alpha-quartz silica, B_{Si}–Mg_{Si}, most favourable atomic arrangement for each defect charge / DD-r2SCAN (remark: the supercell may bias an open shell's anisotropy; not checked against measurements) / change in formation energy per unit tensile biaxial strain in the (001) plane for charge state -2 with the Fermi level at the valence band maximum -37 meV/% / lowest slope of formation energy vs. tensile strain among defect orientations, uniaxial stress along [100], charge -2, Fermi level at the valence band maximum -44 meV/% / maximum strain derivative of the defect formation energy over orientations, uniaxial tension along [100], charge state -2, Fermi level at the VBM 29 meV/%
titanium diboride [P6/mmm, no. 191], Cr diffusion by exchange with a vacancy, on the Ti sublattice, in a pair with one Ti vacancy / RPBE on r2SCAN geometries (remark: not checked against measurements; activation energies built on it missed their lab check) / activation energy for migration within the (001) plane 5.51 eV / upper bound on the 3D migration barrier 8.41 eV / E_saddle,max (solute hops) − E_min (solute–vacancy pair) 4.83 eV
SiH3SiHSiH3 on Si-terminated TaSi2(10-12) with 15.7 F atoms per nm² preadsorbed, periodic surface cell of 1.53 square nanometres / RPBE//rev-vdW-DF2 (remark: the same calculation in rev-vdW-DF2 missed its lab check on clean surfaces; the surface itself rearranges; the layer rearranges into a lower form than its reference; an adsorbate has partly split; an adsorbed state may be short-lived; the search may have missed a lower arrangement of the layer; may include a further rebuilding of the surface) / ΔE_ads relative to the clean surface (positive = weaker adsorption) 1.07 eV
hexagonal lanthanum oxide [P-3m1, no. 164], Ge_{La}–H_{i}, charge +2, C1 symmetry, atom: the defect's H, with 1 O and 3 La as neighbours / r2SCAN / largest principal self-force constant with all other atoms frozen 43.9 eV/Å² / intermediate principal value of the onsite force-constant tensor Φii (all other atoms clamped) 2.54 eV/Å² / on-site IFC (softest axis, other atoms fixed) 1.85 eV/Å² / ΔZPE (H − D, harmonic approximation) 88 meV